Computed values

crystal	symmetry	case	experimental value	method	remark	result
Al6As5Sb	#6	-	-	r2SCAN meta-GGA	-	lattice constant a 7.055 Å; lattice constant b 4.075 Å; lattice constant c 9.978 Å
CuAlSeTe	#9	antimony-for-tellurium substitution, 1 in 8	-	DFT (PBEsol)	-	substitution energy 1.24 eV
RuB2	-	(100) film, about 10 Å thick	-	TASK	-	density of states within about 0.2 eV of the Fermi level 0.236 states/eV per atom
ScCuIn	#194	hafnium-for-scandium substitution, 1 in 12	-	PET-MAD-S 1.6 (machine-learned potential)	-	substitution energy 0.48 eV
ThTa2O7	#12	nitrogen-for-oxygen substitution (site 1 of 7), 1 in 28	-	r2SCAN meta-GGA	-	substitution energy 5.16 eV
ordered AlSb0.375P0.625	#5	-	-	r2SCAN meta-GGA	-	volume 24.7 Å³/atom
Zr5Te4	#87	lutetium-for-zirconium substitution (7-fold site), 1 in 15	-	HSE03	-	density of states within about 0.4 eV of the Fermi level 0.579 states/eV per atom
Bi2Te3-type indium(III) telluride	#166	zirconium-for-indium substitution, 1 in 14	-	HSE06+D3(BJ)	-	density of states within about 0.4 eV of the Fermi level 0.162 states/eV per atom
In4GaAl2As7	#160	neutral aluminum-on-indium antisite (site 4 of 4), 42-atom cell, from the pure elements	-	AM05	doubtful: it includes the strain energy of another functional's geometry	formation energy -0.45 eV
Mg2AgInSe4	#121	silicon-for-indium substitution, 1 in 5	-	r2SCAN meta-GGA	-	lattice constant a 6.075 Å; lattice constant c 11.68 Å; mean distance from the doped site to its 4 nearest neighbours 2.407 Å; change in volume per atom -0.800 %
NbCoGe	Pnma	(010) surface, 7.4 Å film	-	DFT (PBEsol)	-	density of states within about 0.2 eV of the Fermi level 1.063 states/eV per atom
CrPt2	#69	neutral chromium-on-platinum antisite, 36-atom cell	-	r²SCAN+rVV10	-	density of states within about 0.4 eV of the Fermi level 0.646 states/eV per atom; spin polarisation near the Fermi level 2.34 %; net spin moment of the cell 3.065 μB; largest spin moment on one atom 3.227 μB
MoB	C2/c	-	-	r²SCAN+SOC	-	density of states within about 0.4 eV of the Fermi level 0.409 states/eV per atom
ordered Rb0.5Na2.5As	#156	-	-	PET-OMAD-S+D3(BJ) (machine-learned potential)	-	volume 25.8 Å³/atom
SrMgAlSi3	P3m1	-	-	vdW-DF2	-	formation energy -0.03 eV/atom
Pt3Ag2	-	(0001) film, about 12 Å thick, with Ni for the outermost Pt	-	DFT (PBEsol)	-	mean distance to the nearest neighbour 2.663 Å; height between the outermost atoms 8.970 Å; distance from a replaced site to the nearest atom of the rest of the film 2.640 Å
Ta4MnSi	#124	-	-	DFT (PBEsol)	-	volume 15.8 Å³/atom
BeZnS2	Pmn21	(010) surface, 14.5 Å film	-	HSE12s	-	ionization potential 6.71 eV
dinickel silicide	#129	(100)-oriented surface, 11.9 Å film	Ni2Si (Pnma): work function = 4.79 eV (polycrystal)	r²SCAN+rVV10	-	work function 4.83 eV
ordered Sc0.5Al0.5N	#156	(11-20)-oriented surface, 6.6 Å film	-	HSE12	-	calculated smallest direct gap 3.674 eV
titanium orthosilicate	#113	(100)-oriented surface, 10.9 Å film	-	TM	-	electron affinity 5.60 eV
Ga12Al9GeP20	#143	-	-	HSE06 hybrid DFT	-	calculated widest gap near the Fermi level 1.986 eV; calculated gap between filled and empty levels 0.000 eV
Mg3RhCu2In3	#189	(10-10)-oriented surface, 19.7 Å film	-	HSE06 hybrid DFT	-	density of states within about 0.2 eV of the Fermi level 0.339 states/eV per atom
Pd3AgSe6	R3	Te substituting for Se (site 1 of 2), 1 in 24	-	r²SCAN+D3(BJ)-ATM	doubtful	density of states within about 0.4 eV of the Fermi level 0.434 states/eV per atom